Calculated properties

[r²SCAN+rVV10] polar o-Hf0.5Zr0.5O2 with 3.12% of the cations replaced by Be and 1.56% of the O sites left vacant as compensation, (001) film with εxx = εyy = 0% in the film plane, one Zr16Hf15BeO63 SQS supercell, homogeneous reversal via space group Pbcm, O atoms traversing the cation planes: mean anion displacement relative to the cations = 0.779 Å, anion effective charge Z_eff averaged over its displacement = -1.95 e
[optB88-vdW//rev-vdW-DF2] adsorbed HCOO on Ru(0001) bearing 1.3 preadsorbed 1,5-cyclooctadiene (cod) molecules per nm², 1.59 nm² cell, cod: 1,5-cyclooctadiene (remark: the same calculation in rev-vdW-DF2 missed its lab check on clean surfaces; the clean surface's cell may differ in width): weakening of adsorption relative to the clean surface (positive if weaker) = 0.02 eV
[LC-ωPBE-D3(BJ)/SMD//B3LYP-D4] aqueous cleavage of the Sn-O bond of Sn(OH)3-OZn(OH)(H2O)2 (a cluster model of an oxide of In, Ga, Zn or Sn, such as IGZO or ITO) by oxalic acid, microsolvated by 3 additional H2O, etchant at 1 M, associative route (new group binds the metal first), not the lowest identified (remark: this method missed its lab check; the metal has fewer neighbors than in many solids, so may react far more easily than its film; the metal may hold too few waters; ωB97M-V's barriers on metals are below measured ones; forms with a further bridge, which can be much lower, were left out): Gibbs free energy barrier at 25 °C (largest rise from the reactants or any preceding minimum) = 47.4 kJ/mol
[PBEsol (partly with r²SCAN force constants) + T-matrix and Boltzmann transport] beta-gallia, S(O) center, off-site S on a threefold O site with two octahedral Ga neighbors, q = +2, no phonon scattering by free carriers, averaged over crystal directions (remark: the same calculation in r2SCAN missed its lab check on dopants that give free carriers; the defect's scattering is probably a little low): lattice thermal conductivity at 300 K for a defect concentration of 1 × 10¹⁷ cm⁻³ = 17.0 W/mK, lattice thermal conductivity at 300 K for a defect concentration of 1 × 10¹⁸ cm⁻³ = 16.9 W/mK, lattice thermal conductivity at 300 K for a defect concentration of 1 × 10¹⁹ cm⁻³ = 16.4 W/mK, κ_latt(300 K) at a defect concentration of 1×10²⁰ cm⁻³ = 13.4 W/mK, kL (300 K, defect conc. 1e21 cm⁻³) = 7.20 W/mK
[r²SCAN+rVV10] wurtzite CdSe (P63mc), Re on Cd's site (remark: the spin is unsure): number of unpaired electrons per defect of charge +3 = 2, number of unpaired electrons per defect of charge +1 = 0.0, number of unpaired electrons per defect of charge 0 = 5, μ_Re in the PAW sphere at defect charge state q = +3 = 1.40 μB, μ_Re in the PAW sphere at defect charge state q = 0 = 3.70 μB
[RPBE ΔSCF on r²SCAN+rVV10 geometries] adsorbate-free Mo(110), W atom (bonded to 4 N, and to Mo of the surface) of intact adsorbed W(NtBu)2(NMe2)2, at a coverage of 0.65/nm² (remark: its lab check passed, but had no case like this; partly dissociated, with a bond stretched by over 18%; its calibration, in a metal, may not carry over; at best metastable, as a reacted form is lower; less sure for a transition metal in a compound): W 4f7/2 binding energy (referenced to the Fermi level, calibrated to one measured line) = 31.87 eV
[r2SCAN meta-GGA] indium gallium zinc oxide (InGaZnO4) (P2/m, #10), Mg(Zn)-Zn(Ga) associate, cation-ordered structure, total magnetic moment 1 μB for q = 0 and 0 μB for q = -1 (remark: this method missed its lab check): acceptor ionization energy (0/-1) = 0.19 eV, Ec − ε(0/-1) = 1.60 eV
[LAK on r²SCAN geometries] amorphous In-Ga-Zn oxide (In:Ga:Zn = 3:1:1), O atom (bonded to 1 In, 1 Ga and 2 Zn; 2.57 Å from the defect) at an O vacancy with one H 3.6 Å away (charge -1; as H on metal; the missing O was bonded to 2 In and 1 Zn; the metals nearest to the vacant site are In at 1.6 Å, In at 2.1 Å, In at 2.2 Å, Zn at 2.6 Å and Zn at 3.1 Å) (remark: such values missed their lab check; a learned potential made the glass; it may ionize in a larger cell; metals trap two of the electrons, and in HSE06 such forms are almost never as stable as charge +1): ¹⁷O quadrupolar coupling constant C_Q = -3.20 MHz
[r2SCAN meta-GGA] Ta3N5 (Cmcm), K on Ta's site, on the 8f site with 6 N neighbours at a mean 2.09 Å: net atomic charge of K from Bader analysis, defect charge state +4 = 0.80 e, net atomic charge of K from Bader analysis, defect charge state +3 = 0.77 e, net atomic charge of K from Bader analysis, defect charge state +2 = 0.76 e, net atomic charge of K from Bader analysis, defect charge state -2 = 0.77 e, net atomic charge of K from Bader analysis, defect charge state -4 = 0.72 e
[HSE06 hybrid DFT] monoclinic ZrO2 (P21/c), N on O's site next to N on O's site, charge +2, spin 1, on the O site with 3 Zr at a mean 2.09 Å and the O site with 3 Zr at a mean 2.09 Å, about C1 symmetry, nucleus: Zr with 6 O at 2.08 to 2.26 Å and 1 N at 2.29 Å, 3.04 Å from the atom with the most spin (remark: the ground state is unsure; the isotropic part lacks core polarization): b(⁹¹Zr) (axial hf coupling, A∥ = a + 2b) = -3.26 MHz
[r2SCAN meta-GGA] non-crystalline In-Ga oxide of metal composition In:Ga = 3:1, O atom (neighbours Ga at 1.86 Å (which has 3 O), In at 2.06 Å (5 O), In at 2.21 Å (5 O); 2.45 Å from the defect) at an O vacancy holding one H (charge -1; as H on metal; the missing O was bonded to 2 In and 2 Ga; nearest metals Ga at 1.8 Å, In at 2.3 Å, In at 2.6 Å, Ga at 3.4 Å and Ga at 3.5 Å) (remark: not checked against measurements; a learned potential made the glass; the structure isn't a minimum in HSE06; it may ionize in a larger cell; metals trap two of the electrons, and in HSE06 such forms are almost never as stable as charge +1; includes a lasting rearrangement of the glass; without the cell's charged background, about 0.2 eV higher per unit of positive charge; with the core hole its sign may differ): initial-state O 1s core-level binding energy shift relative to the O average in the defect-free film = 0.04 eV, change in the atom's initial-state O 1s binding energy on introducing the defect = 0.35 eV
[PBEsol on r²SCAN geometries] Mo3Al (Pm-3n, #223), La(Mo) center (remark: not checked against measurements): heat of solution of lanthanum (references: bulk La and bulk Mo) = 3.72 eV